crystal & symmetry & theory & calculated E$_g$ (direct) [eV] \\
\hline
Rb$_2$S$_5$ & P2$_1$2$_1$2$_1$ & r²SCAN+rVV10 & 2.01 \\